{"formula": "Co2LiNaCs4F12", "sg": "No. 160", "xc": "PBE0", "remark": "doubtful: it includes the strain energy of another functional's geometry", "mixing energy relative to Cs2NaCoF6 and Cs2LiCoF6 in the R-3m structure [meV/atom]": -29.86}